Relaxed structures from a DFT study of Au on Nb's site at the 1/2⟨111⟩ edge dislocation in Nb (Im-3m)

They can include metastable forms and reference structures, such as a clean host or a free molecule. Learned potentials proposed many of the starting structures, and made any amorphous part.

The defect in the dipole's cell (AuNb413), relaxed in PBEsol with the first 230 atoms held:
414
Lattice="32.6508 0 0 0.5205 27.8185 -2.6723 0 0 8.0168" pbc="T T T"
Nb 3.41 17.716 -1.375
Nb 6.192 17.789 -1.361
Nb 11.879 22.409 -1.353
Nb 11.954 26.943 -1.353
Nb 9.033 27.004 -1.351
Nb 8.995 17.804 -1.336
Nb 11.789 17.762 -1.32
Nb 6.155 22.422 -1.344
Nb 9.017 22.437 -1.348
Nb 3.171 26.859 -1.346
Nb 6.121 26.969 -1.348
Nb 3.302 5.685 -0.053
Nb 6.39 5.885 -0.086
Nb 15.481 1.141 0.003
Nb 3.584 1.307 -0.032
Nb 12.477 1.31 0.004
Nb 6.557 1.438 -0.029
Nb 9.505 1.443 -0.002
Nb 21.5 5.403 -0.008
Nb 27.224 5.407 -0.016
Nb 18.624 5.462 0.002
Nb 30.104 5.469 -0.021
Nb 0.351 5.561 -0.037
Nb 15.724 5.557 0.021
Nb 12.765 5.692 0.037
Nb 21.573 10.046 -0.038
Nb 24.371 10.016 -0.019
Nb 27.172 10.042 0.006
Nb 18.805 10.137 -0.041
Nb 29.946 10.129 0.016
Nb 16.091 10.279 -0.03
Nb 32.67 10.267 0.012
Nb 2.693 10.448 0
Nb 13.425 10.468 -0.014
Nb 5.356 10.669 -0.003
Nb 10.761 10.688 -0.009
Nb 8.059 10.792 -0.005
Nb 2.559 15.285 -0.034
Nb 13.566 15.306 0.016
Nb 5.293 15.411 -0.029
Nb 10.831 15.423 0.014
Nb 8.061 15.461 -0.008
Nb 5.227 20.105 -0.019
Nb 8.063 20.132 -0.009
Nb 10.899 20.116 -0.001
Nb 13.72 20.061 -0.001
Nb 13.863 24.626 -0.031
Nb 5.172 24.683 -0.001
Nb 8.065 24.728 -0.011
Nb 10.952 24.707 -0.021
Nb 9.659 5.895 0.06
Nb 4.67 8.166 1.25
Nb 7.227 8.385 1.241
Nb 17.57 3.249 1.349
Nb 32.135 3.3 1.299
Nb 2.482 3.455 1.286
Nb 5.515 3.633 1.29
Nb 8.533 3.694 1.328
Nb 20.587 7.726 1.312
Nb 23.418 7.691 1.316
Nb 26.255 7.699 1.328
Nb 29.085 7.746 1.334
Nb 17.778 7.8 1.318
Nb 31.895 7.833 1.331
Nb 15.009 7.916 1.344
Nb 2.006 7.959 1.305
Nb 17.977 12.588 1.302
Nb 31.684 12.628 1.341
Nb 1.711 12.812 1.332
Nb 15.299 12.77 1.318
Nb 4.395 12.996 1.317
Nb 12.624 12.958 1.338
Nb 7.131 13.103 1.322
Nb 9.905 13.091 1.343
Nb 4.333 17.747 1.3
Nb 7.125 17.8 1.319
Nb 9.928 17.796 1.343
Nb 4.239 22.39 1.33
Nb 7.11 22.431 1.327
Nb 9.97 22.432 1.323
Nb 12.837 22.391 1.317
Nb 4.16 26.903 1.324
Nb 12.938 26.906 1.319
Nb 7.095 26.991 1.324
Nb 10.002 26.994 1.32
Nb 14.587 3.4 1.363
Nb 11.556 3.588 1.361
Nb 12.324 8.103 1.392
Nb 9.76 8.363 1.449
Nb 12.713 17.734 1.354
Nb 1.583 1.199 2.643
Nb 4.579 1.356 2.639
Nb 7.54 1.46 2.65
Nb 31.067 5.497 2.647
Nb 1.327 5.598 2.631
Nb 4.307 5.744 2.611
Nb 7.445 5.911 2.619
Nb 22.504 10.029 2.639
Nb 19.723 10.1 2.63
Nb 16.988 10.227 2.637
Nb 3.465 15.334 2.638
Nb 6.213 15.436 2.649
Nb 11.918 24.685 2.648
Nb 13.477 1.254 2.675
Nb 10.491 1.409 2.674
Nb 19.585 5.438 2.669
Nb 22.454 5.392 2.662
Nb 28.182 5.424 2.655
Nb 16.697 5.521 2.687
Nb 13.761 5.641 2.702
Nb 10.708 5.841 2.738
Nb 25.306 10.019 2.662
Nb 28.101 10.064 2.683
Nb 30.86 10.171 2.688
Nb 0.913 10.322 2.68
Nb 14.311 10.4 2.653
Nb 3.578 10.52 2.668
Nb 11.655 10.622 2.663
Nb 6.257 10.727 2.669
Nb 8.96 10.781 2.669
Nb 14.467 15.253 2.684
Nb 11.748 15.392 2.689
Nb 8.987 15.458 2.673
Nb 6.172 20.118 2.656
Nb 9.008 20.131 2.667
Nb 11.842 20.102 2.672
Nb 6.139 24.705 2.668
Nb 9.026 24.729 2.659
Nb 5.519 8.267 3.889
Nb 0.478 3.348 3.967
Nb 15.587 3.345 4.031
Nb 3.492 3.516 3.958
Nb 12.568 3.525 4.036
Nb 6.523 3.672 3.973
Nb 9.539 3.677 4.014
Nb 21.529 7.71 3.985
Nb 24.364 7.689 3.992
Nb 27.2 7.711 4.003
Nb 18.711 7.77 3.987
Nb 30.025 7.771 4.008
Nb 0.172 7.871 3.996
Nb 15.926 7.873 4.006
Nb 2.905 8.016 3.965
Nb 13.208 8.029 4.043
Nb 8.07 8.384 3.988
Nb 16.19 12.708 3.986
Nb 32.579 12.689 4.011
Nb 2.602 12.876 4
Nb 13.518 12.897 4.004
Nb 5.299 13.046 3.986
Nb 8.057 13.111 4.001
Nb 10.819 13.059 4.019
Nb 13.632 17.699 4.026
Nb 5.261 17.772 3.977
Nb 8.06 17.805 4
Nb 10.86 17.782 4.021
Nb 5.198 22.408 4.001
Nb 8.063 22.436 3.999
Nb 10.923 22.423 3.994
Nb 5.144 26.94 3.997
Nb 13.928 26.86 3.991
Nb 8.065 27.003 3.995
Nb 10.976 26.972 3.992
Nb 10.613 8.295 4.126
Nb 14.479 1.197 5.348
Nb 2.585 1.254 5.315
Nb 5.571 1.402 5.312
Nb 11.483 1.362 5.349
Nb 8.523 1.462 5.334
Nb 20.543 5.418 5.339
Nb 26.268 5.395 5.329
Nb 29.142 5.445 5.326
Nb 32.032 5.528 5.313
Nb 2.31 5.639 5.299
Nb 5.342 5.82 5.266
Nb 23.437 10.02 5.318
Nb 26.24 10.027 5.343
Nb 20.645 10.069 5.304
Nb 17.893 10.18 5.306
Nb 15.199 10.337 5.321
Nb 1.804 10.383 5.349
Nb 12.541 10.544 5.335
Nb 4.464 10.599 5.34
Nb 9.86 10.743 5.339
Nb 7.158 10.771 5.339
Nb 1.658 15.23 5.313
Nb 4.376 15.377 5.312
Nb 7.136 15.454 5.328
Nb 4.285 20.088 5.324
Nb 7.117 20.128 5.332
Nb 9.954 20.126 5.343
Nb 12.782 20.083 5.344
Nb 4.203 24.656 5.346
Nb 7.102 24.72 5.337
Nb 9.988 24.722 5.328
Nb 12.888 24.658 5.317
Nb 17.661 5.49 5.352
Nb 14.746 5.596 5.37
Nb 11.752 5.76 5.393
Nb 8.58 5.912 5.356
Nb 29.026 10.093 5.359
Nb 31.768 10.217 5.36
Nb 15.363 15.196 5.351
Nb 9.91 15.445 5.353
Nb 12.66 15.353 5.362
Nb 1.477 3.4 6.634
Nb 4.504 3.579 6.631
Nb 3.794 8.084 6.621
Nb 6.368 8.347 6.551
Nb 16.581 3.294 6.699
Nb 13.58 3.459 6.709
Nb 10.547 3.64 6.699
Nb 7.53 3.692 6.659
Nb 19.647 7.746 6.658
Nb 22.473 7.699 6.658
Nb 25.31 7.691 6.669
Nb 28.143 7.726 6.677
Nb 16.848 7.834 6.669
Nb 30.961 7.8 6.679
Nb 1.093 7.912 6.66
Nb 14.101 7.968 6.701
Nb 8.903 8.386 6.742
Nb 17.082 12.647 6.652
Nb 0.82 12.751 6.68
Nb 14.409 12.833 6.669
Nb 3.497 12.938 6.667
Nb 11.725 13.014 6.689
Nb 6.211 13.083 6.66
Nb 8.982 13.107 6.681
Nb 11.458 8.194 6.768
Nb 23.725 21.926 -1.455
Nb 22.587 17.094 -1.359
Nb 19.911 17.305 -1.358
Nb 30.643 17.415 -1.354
Nb 0.673 17.589 -1.37
Nb 20.649 22.081 -1.408
Nb 17.676 22.239 -1.387
Nb 14.761 22.342 -1.366
Nb 26.85 26.432 -1.354
Nb 20.92 26.484 -1.364
Nb 17.926 26.643 -1.363
Nb 14.925 26.809 -1.356
Nb 25.282 17.057 -1.347
Nb 27.981 17.183 -1.35
Nb 17.251 17.505 -1.339
Nb 14.549 17.66 -1.322
Nb 30.08 22.164 -1.296
Nb 33.032 22.282 -1.323
Nb 3.277 22.368 -1.34
Nb 23.894 26.366 -1.346
Nb 29.819 26.545 -1.333
Nb 32.823 26.706 -1.337
Nb 27.018 21.967 -1.247
Nb 21.853 19.534 -0.152
Nb 19.244 19.814 -0.059
Nb 19.847 24.31 -0.055
Nb 24.355 0.832 -0.012
Nb 21.442 0.861 -0.004
Nb 27.27 0.87 -0.019
Nb 18.481 0.98 -0.003
Nb 30.233 0.989 -0.021
Nb 0.582 1.145 -0.028
Nb 24.361 5.387 -0.013
Nb 24.377 14.72 -0.018
Nb 21.625 14.776 -0.034
Nb 27.135 14.762 0
Nb 18.929 14.947 -0.019
Nb 29.842 14.919 -0.007
Nb 16.256 15.135 0
Nb 32.52 15.11 -0.023
Nb 24.389 19.514 -0.038
Nb 29.531 19.776 0.043
Nb 32.259 19.937 -0.002
Nb 2.404 20.042 -0.021
Nb 16.514 19.962 -0.02
Nb 22.869 24.157 -0.042
Nb 25.888 24.195 -0.03
Nb 28.889 24.268 0.025
Nb 31.919 24.449 0.022
Nb 16.826 24.494 -0.048
Nb 2.246 24.589 0.008
Nb 26.948 19.485 0.123
Nb 21.679 21.983 1.24
Nb 20.5 3.145 1.341
Nb 23.395 3.101 1.329
Nb 26.285 3.115 1.316
Nb 29.191 3.185 1.307
Nb 20.691 12.443 1.295
Nb 23.449 12.37 1.31
Nb 26.219 12.381 1.333
Nb 28.973 12.47 1.347
Nb 23.49 17.073 1.312
Nb 26.18 17.093 1.327
Nb 20.797 17.219 1.321
Nb 28.871 17.254 1.32
Nb 18.138 17.443 1.327
Nb 31.536 17.474 1.314
Nb 1.58 17.635 1.298
Nb 15.456 17.612 1.348
Au 24.892 21.979 1.315
Nb 18.643 22.19 1.276
Nb 1.353 22.315 1.343
Nb 15.722 22.312 1.298
Nb 24.873 26.349 1.324
Nb 21.926 26.418 1.313
Nb 27.823 26.433 1.334
Nb 18.934 26.582 1.309
Nb 30.815 26.593 1.338
Nb 1.172 26.758 1.331
Nb 15.925 26.755 1.314
Nb 28.068 22.01 1.398
Nb 31.087 22.201 1.363
Nb 22.714 19.446 2.52
Nb 22.536 14.744 2.641
Nb 19.823 14.885 2.646
Nb 0.763 15.17 2.645
Nb 20.145 19.747 2.591
Nb 17.436 19.92 2.641
Nb 20.859 24.25 2.616
Nb 17.823 24.438 2.619
Nb 14.843 24.586 2.636
Nb 22.416 0.836 2.668
Nb 25.328 0.835 2.656
Nb 19.474 0.927 2.67
Nb 28.258 0.905 2.657
Nb 31.231 1.039 2.652
Nb 16.484 1.083 2.673
Nb 25.315 5.39 2.657
Nb 25.299 14.723 2.661
Nb 28.044 14.802 2.673
Nb 30.737 14.982 2.659
Nb 17.147 15.074 2.666
Nb 25.266 19.518 2.706
Nb 30.438 19.838 2.696
Nb 0.535 19.975 2.661
Nb 14.655 20.033 2.667
Nb 3.343 20.069 2.651
Nb 23.857 24.178 2.67
Nb 26.876 24.168 2.686
Nb 29.897 24.327 2.698
Nb 32.914 24.502 2.69
Nb 3.227 24.626 2.677
Nb 27.813 19.564 2.785
Nb 22.731 21.944 3.89
Nb 19.652 22.15 3.934
Nb 21.467 3.122 4.007
Nb 24.357 3.094 3.995
Nb 27.249 3.129 3.985
Nb 18.552 3.206 4.016
Nb 30.165 3.215 3.979
Nb 21.606 12.408 3.969
Nb 24.372 12.363 3.99
Nb 27.142 12.401 4.012
Nb 18.876 12.535 3.97
Nb 29.883 12.516 4.02
Nb 24.389 17.048 3.988
Nb 27.082 17.119 3.998
Nb 21.689 17.153 3.991
Nb 29.759 17.338 3.999
Nb 19.028 17.382 3.995
Nb 32.427 17.534 3.981
Nb 16.358 17.563 4.013
Nb 2.49 17.68 3.969
Nb 29.086 22.1 4.046
Nb 32.052 22.248 4.027
Nb 2.313 22.344 4.01
Nb 16.694 22.277 3.963
Nb 13.798 22.368 3.985
Nb 22.896 26.422 4
Nb 25.85 26.369 3.991
Nb 19.93 26.532 3.981
Nb 28.827 26.497 4.011
Nb 16.927 26.699 3.983
Nb 31.823 26.652 4.011
Nb 2.172 26.809 4.001
Nb 26.035 21.93 4.1
Nb 23.574 19.441 5.222
Nb 21.014 19.678 5.228
Nb 23.383 0.832 5.336
Nb 26.295 0.842 5.325
Nb 20.454 0.894 5.336
Nb 29.239 0.938 5.324
Nb 17.482 1.03 5.342
Nb 32.23 1.088 5.32
Nb 23.407 5.388 5.333
Nb 23.455 14.723 5.321
Nb 26.219 14.735 5.338
Nb 20.72 14.825 5.312
Nb 28.948 14.855 5.344
Nb 18.038 15.013 5.332
Nb 31.627 15.049 5.326
Nb 18.348 19.874 5.298
Nb 1.466 20.013 5.327
Nb 15.588 20.001 5.333
Nb 24.871 24.128 5.329
Nb 21.869 24.2 5.294
Nb 18.831 24.384 5.289
Nb 15.832 24.542 5.303
Nb 28.652 19.711 5.42
Nb 31.339 19.895 5.357
Nb 27.877 24.216 5.366
Nb 30.913 24.398 5.369
Nb 1.258 24.547 5.356
Nb 26.086 19.457 5.451
Nb 31.148 3.255 6.646
Nb 22.527 12.384 6.647
Nb 19.78 12.484 6.64
Nb 22.43 3.109 6.676
Nb 25.32 3.103 6.662
Nb 19.526 3.177 6.688
Nb 28.217 3.153 6.653
Nb 25.298 12.367 6.67
Nb 28.06 12.43 6.69
Nb 30.785 12.57 6.69

The defect in the dipole's cell (AuNb413), relaxed in PBEsol with the first 230 atoms held:
414
Lattice="32.6508 0 0 0.5205 27.8185 -2.6723 0 0 8.0168" pbc="T T T"
Nb 25.284 17.039 -1.354
Nb 22.582 17.095 -1.353
Nb 23.793 21.912 -1.389
Nb 20.648 22.086 -1.402
Nb 17.668 22.239 -1.383
Nb 23.89 26.363 -1.35
Nb 20.927 26.477 -1.362
Nb 17.927 26.644 -1.361
Nb 14.924 26.809 -1.356
Nb 19.906 17.304 -1.349
Nb 17.246 17.505 -1.334
Nb 26.84 26.405 -1.327
Nb 3.302 5.685 -0.053
Nb 6.39 5.885 -0.086
Nb 21.847 19.557 -0.133
Nb 19.237 19.814 -0.052
Nb 19.835 24.319 -0.05
Nb 24.354 0.816 -0.009
Nb 21.44 0.858 -0.006
Nb 27.271 0.87 -0.011
Nb 18.482 0.978 -0.004
Nb 15.481 1.141 0.003
Nb 12.477 1.31 0.004
Nb 21.5 5.403 -0.008
Nb 24.36 5.384 -0.013
Nb 27.224 5.407 -0.016
Nb 18.624 5.462 0.002
Nb 30.104 5.469 -0.021
Nb 0.351 5.561 -0.037
Nb 15.724 5.557 0.021
Nb 12.765 5.692 0.037
Nb 21.573 10.046 -0.038
Nb 24.371 10.016 -0.019
Nb 27.172 10.042 0.006
Nb 18.805 10.137 -0.041
Nb 29.946 10.129 0.016
Nb 16.091 10.279 -0.03
Nb 13.425 10.468 -0.014
Nb 24.377 14.71 -0.019
Nb 21.621 14.776 -0.034
Nb 27.14 14.761 -0.001
Nb 18.927 14.946 -0.017
Nb 16.256 15.135 0.001
Nb 24.396 19.438 -0.031
Nb 25.882 24.14 0.009
Nb 22.866 24.154 -0.032
Nb 16.822 24.494 -0.044
Nb 9.659 5.895 0.06
Nb 4.67 8.166 1.25
Nb 7.227 8.385 1.241
Nb 20.5 3.145 1.339
Nb 23.394 3.094 1.328
Nb 26.281 3.11 1.319
Nb 17.57 3.249 1.349
Nb 29.187 3.184 1.31
Nb 32.135 3.3 1.299
Nb 2.482 3.455 1.286
Nb 5.515 3.633 1.29
Nb 8.533 3.694 1.328
Nb 20.587 7.726 1.312
Nb 23.418 7.691 1.316
Nb 26.255 7.699 1.328
Nb 29.085 7.746 1.334
Nb 17.778 7.8 1.318
Nb 31.895 7.833 1.331
Nb 15.009 7.916 1.344
Nb 2.006 7.959 1.305
Nb 20.691 12.442 1.295
Nb 23.449 12.367 1.309
Nb 26.223 12.377 1.333
Nb 28.975 12.471 1.346
Nb 17.977 12.588 1.302
Nb 15.299 12.77 1.318
Nb 23.482 17.05 1.316
Nb 26.185 17.077 1.317
Nb 20.791 17.225 1.321
Nb 18.135 17.444 1.333
Nb 24.929 21.908 1.348
Nb 21.684 22.006 1.252
Nb 18.651 22.197 1.285
Nb 21.92 26.427 1.311
Nb 24.873 26.358 1.333
Nb 27.831 26.449 1.347
Nb 18.929 26.586 1.311
Nb 15.924 26.755 1.314
Nb 14.587 3.4 1.363
Nb 11.556 3.588 1.361
Nb 12.324 8.103 1.392
Nb 9.76 8.363 1.449
Nb 22.695 19.476 2.53
Nb 31.067 5.497 2.647
Nb 1.327 5.598 2.631
Nb 4.307 5.744 2.611
Nb 7.445 5.911 2.619
Nb 22.504 10.029 2.639
Nb 19.723 10.1 2.63
Nb 16.988 10.227 2.637
Nb 22.532 14.739 2.639
Nb 19.82 14.884 2.649
Nb 20.125 19.745 2.602
Nb 17.428 19.921 2.644
Nb 20.848 24.253 2.623
Nb 17.82 24.44 2.623
Nb 22.415 0.834 2.666
Nb 25.322 0.824 2.663
Nb 19.474 0.93 2.667
Nb 28.252 0.904 2.662
Nb 16.484 1.085 2.673
Nb 13.477 1.254 2.675
Nb 19.585 5.438 2.669
Nb 22.454 5.392 2.662
Nb 25.314 5.388 2.658
Nb 28.182 5.424 2.655
Nb 16.697 5.521 2.687
Nb 13.761 5.641 2.702
Nb 10.708 5.841 2.738
Nb 25.306 10.019 2.662
Nb 28.101 10.064 2.683
Nb 30.86 10.171 2.688
Nb 14.311 10.4 2.653
Nb 11.655 10.622 2.663
Nb 25.303 14.714 2.66
Nb 17.146 15.073 2.667
Nb 25.23 19.433 2.723
Nb 23.873 24.131 2.653
Nb 26.89 24.174 2.693
Nb 5.519 8.267 3.889
Nb 22.733 21.94 3.919
Nb 21.468 3.121 4.008
Nb 24.356 3.092 3.997
Nb 27.246 3.13 3.988
Nb 18.552 3.208 4.018
Nb 30.165 3.218 3.98
Nb 0.478 3.348 3.967
Nb 15.587 3.345 4.031
Nb 12.568 3.525 4.036
Nb 6.523 3.672 3.973
Nb 9.539 3.677 4.014
Nb 21.529 7.71 3.985
Nb 24.364 7.689 3.992
Nb 27.2 7.711 4.003
Nb 18.711 7.77 3.987
Nb 30.025 7.771 4.008
Nb 0.172 7.871 3.996
Nb 15.926 7.873 4.006
Nb 2.905 8.016 3.965
Nb 13.208 8.029 4.043
Nb 8.07 8.384 3.988
Nb 21.606 12.408 3.969
Nb 24.373 12.36 3.989
Nb 27.144 12.4 4.012
Nb 18.876 12.534 3.97
Nb 16.19 12.708 3.986
Nb 24.383 17.029 3.989
Nb 21.682 17.154 3.994
Nb 19.022 17.378 4
Nb 16.354 17.561 4.016
Nb 19.643 22.148 3.95
Nb 16.693 22.278 3.967
Nb 22.907 26.388 3.986
Nb 25.856 26.374 4.014
Nb 19.931 26.53 3.982
Nb 16.925 26.699 3.984
Nb 10.613 8.295 4.126
Nb 26.003 21.923 4.066
Nb 23.555 19.439 5.239
Nb 20.999 19.66 5.246
Nb 23.385 0.819 5.338
Nb 26.294 0.843 5.334
Nb 20.46 0.89 5.339
Nb 29.24 0.946 5.333
Nb 17.484 1.03 5.343
Nb 14.479 1.197 5.348
Nb 20.543 5.418 5.339
Nb 23.407 5.386 5.333
Nb 26.268 5.395 5.329
Nb 29.142 5.445 5.326
Nb 32.032 5.528 5.313
Nb 2.31 5.639 5.299
Nb 5.342 5.82 5.266
Nb 23.437 10.02 5.318
Nb 26.24 10.027 5.343
Nb 20.645 10.069 5.304
Nb 17.893 10.18 5.306
Nb 15.199 10.337 5.321
Nb 12.541 10.544 5.335
Nb 23.452 14.719 5.317
Nb 26.226 14.729 5.34
Nb 20.717 14.826 5.315
Nb 18.036 15.011 5.334
Nb 18.34 19.873 5.304
Nb 24.876 24.126 5.34
Nb 21.859 24.197 5.301
Nb 18.825 24.383 5.294
Nb 15.83 24.543 5.306
Nb 17.661 5.49 5.352
Nb 14.746 5.596 5.37
Nb 11.752 5.76 5.393
Nb 8.58 5.912 5.356
Nb 29.026 10.093 5.359
Nb 31.768 10.217 5.36
Nb 26.088 19.455 5.444
Nb 31.147 3.257 6.648
Nb 1.477 3.4 6.634
Nb 3.794 8.084 6.621
Nb 6.368 8.347 6.551
Nb 22.526 12.383 6.646
Nb 19.78 12.485 6.64
Nb 22.432 3.104 6.676
Nb 25.318 3.097 6.667
Nb 19.529 3.174 6.687
Nb 28.215 3.155 6.657
Nb 16.581 3.294 6.699
Nb 13.58 3.459 6.709
Nb 10.547 3.64 6.699
Nb 7.53 3.692 6.659
Nb 19.647 7.746 6.658
Nb 22.473 7.699 6.658
Nb 25.31 7.691 6.669
Nb 28.143 7.726 6.677
Nb 16.848 7.834 6.669
Nb 30.961 7.8 6.679
Nb 1.093 7.912 6.66
Nb 14.101 7.968 6.701
Nb 8.903 8.386 6.742
Nb 25.299 12.364 6.67
Nb 28.062 12.431 6.688
Nb 17.082 12.647 6.652
Nb 14.409 12.833 6.669
Nb 11.458 8.194 6.768
Nb 27.98 17.199 -1.356
Nb 30.638 17.417 -1.366
Nb 0.686 17.591 -1.376
Nb 3.418 17.727 -1.367
Nb 6.203 17.755 -1.378
Nb 14.757 22.344 -1.364
Nb 11.876 22.41 -1.354
Nb 6.166 22.451 -1.363
Nb 11.952 26.943 -1.353
Nb 14.547 17.658 -1.321
Nb 8.992 17.802 -1.338
Nb 11.793 17.761 -1.321
Nb 27.054 21.978 -1.277
Nb 30.109 22.169 -1.314
Nb 3.298 22.346 -1.334
Nb 33.056 22.272 -1.326
Nb 9.01 22.43 -1.349
Nb 29.826 26.547 -1.327
Nb 32.832 26.707 -1.334
Nb 3.173 26.859 -1.345
Nb 6.12 26.971 -1.349
Nb 9.031 27.002 -1.35
Nb 30.233 0.993 -0.014
Nb 0.581 1.147 -0.025
Nb 3.584 1.309 -0.03
Nb 6.559 1.438 -0.03
Nb 9.505 1.445 -0.003
Nb 32.67 10.27 0.012
Nb 2.694 10.45 0
Nb 5.356 10.671 -0.003
Nb 10.76 10.69 -0.008
Nb 8.058 10.793 -0.005
Nb 29.843 14.925 -0.014
Nb 32.518 15.116 -0.027
Nb 2.562 15.298 -0.033
Nb 13.566 15.307 0.015
Nb 5.293 15.416 -0.028
Nb 10.83 15.427 0.014
Nb 8.056 15.472 -0.008
Nb 29.539 19.786 0.023
Nb 32.242 19.93 -0.01
Nb 2.367 20.032 -0.022
Nb 16.51 19.963 -0.017
Au 5.233 20.095 -0.02
Nb 8.106 20.126 -0.013
Nb 10.922 20.113 -0.002
Nb 13.717 20.063 -0.001
Nb 28.917 24.284 0.028
Nb 31.94 24.452 0.021
Nb 2.262 24.576 0.002
Nb 13.859 24.626 -0.031
Nb 5.172 24.674 -0.002
Nb 8.053 24.714 -0.009
Nb 10.943 24.704 -0.022
Nb 26.939 19.526 0.103
Nb 31.683 12.63 1.34
Nb 1.711 12.817 1.33
Nb 4.395 13 1.317
Nb 12.624 12.96 1.338
Nb 7.132 13.106 1.321
Nb 9.904 13.092 1.341
Nb 28.865 17.276 1.317
Nb 31.525 17.479 1.304
Nb 1.583 17.634 1.296
Nb 15.455 17.612 1.349
Nb 4.325 17.713 1.314
Nb 7.117 17.813 1.309
Nb 9.916 17.798 1.343
Nb 1.364 22.306 1.338
Nb 15.722 22.313 1.302
Nb 4.232 22.418 1.345
Nb 7.095 22.412 1.318
Nb 9.952 22.425 1.323
Nb 12.831 22.395 1.32
Nb 30.827 26.603 1.342
Nb 1.18 26.762 1.332
Nb 4.16 26.908 1.324
Nb 12.934 26.904 1.318
Nb 7.092 26.99 1.32
Nb 9.998 26.991 1.318
Nb 12.713 17.733 1.356
Nb 28.098 22.056 1.377
Nb 31.094 22.209 1.357
Nb 1.583 1.198 2.644
Nb 4.579 1.356 2.639
Nb 7.54 1.459 2.65
Nb 0.756 15.177 2.643
Nb 6.211 15.448 2.642
Nb 3.354 20.058 2.611
Nb 14.839 24.587 2.638
Nb 11.912 24.683 2.649
Nb 31.232 1.039 2.652
Nb 10.489 1.406 2.675
Nb 0.913 10.322 2.68
Nb 3.578 10.525 2.669
Nb 6.256 10.727 2.668
Nb 8.96 10.782 2.668
Nb 28.047 14.808 2.669
Nb 30.734 14.99 2.653
Nb 3.457 15.322 2.651
Nb 14.466 15.254 2.684
Nb 11.746 15.396 2.689
Nb 8.994 15.455 2.675
Nb 27.784 19.627 2.745
Nb 30.436 19.847 2.686
Nb 0.552 19.971 2.65
Nb 14.652 20.035 2.67
Nb 6.186 20.113 2.696
Nb 9.008 20.127 2.654
Nb 11.839 20.102 2.674
Nb 29.93 24.346 2.7
Nb 32.935 24.502 2.689
Nb 3.225 24.642 2.687
Nb 6.136 24.693 2.659
Nb 9.027 24.735 2.663
Nb 3.492 3.518 3.958
Nb 29.883 12.519 4.018
Nb 32.578 12.692 4.01
Nb 2.602 12.882 3.999
Nb 13.518 12.897 4.004
Nb 5.299 13.049 3.987
Nb 8.056 13.116 4.001
Nb 10.819 13.06 4.018
Nb 27.087 17.132 3.987
Nb 29.753 17.353 3.986
Nb 32.425 17.539 3.973
Nb 2.503 17.692 3.971
Nb 13.632 17.7 4.026
Nb 5.262 17.774 3.976
Nb 8.048 17.816 3.996
Nb 10.858 17.784 4.02
Nb 29.112 22.119 4.038
Nb 32.076 22.244 4.025
Nb 2.338 22.33 4.008
Nb 5.198 22.396 3.999
Nb 8.044 22.423 3.996
Nb 10.916 22.421 3.993
Nb 13.794 22.37 3.986
Nb 28.825 26.498 4.018
Nb 31.828 26.659 4.013
Nb 2.181 26.811 4.003
Nb 5.143 26.943 3.996
Nb 13.927 26.86 3.991
Nb 8.06 27 3.993
Nb 10.974 26.973 3.992
Nb 32.23 1.095 5.322
Nb 2.584 1.255 5.316
Nb 5.571 1.405 5.311
Nb 11.482 1.362 5.348
Nb 8.522 1.462 5.332
Nb 1.805 10.384 5.349
Nb 4.464 10.6 5.341
Nb 9.859 10.742 5.339
Nb 7.158 10.774 5.338
Nb 28.948 14.863 5.336
Nb 31.627 15.055 5.322
Nb 1.651 15.231 5.31
Nb 4.379 15.39 5.319
Nb 7.145 15.438 5.316
Nb 31.344 19.893 5.342
Nb 1.473 20.003 5.335
Nb 15.585 20.002 5.335
Nb 4.274 20.081 5.28
Nb 9.941 20.123 5.344
Nb 12.78 20.085 5.341
Nb 7.105 24.734 5.324
Nb 9.982 24.718 5.326
Nb 12.883 24.658 5.317
Nb 15.364 15.196 5.351
Nb 9.912 15.448 5.352
Nb 12.659 15.354 5.362
Nb 28.653 19.714 5.387
Nb 7.109 20.119 5.367
Nb 27.904 24.224 5.371
Nb 30.936 24.402 5.369
Nb 1.264 24.554 5.351
Nb 4.202 24.643 5.354
Nb 4.505 3.58 6.631
Nb 30.786 12.573 6.689
Nb 0.819 12.752 6.68
Nb 3.495 12.943 6.668
Nb 11.725 13.013 6.689
Nb 6.212 13.086 6.661
Nb 8.984 13.11 6.682
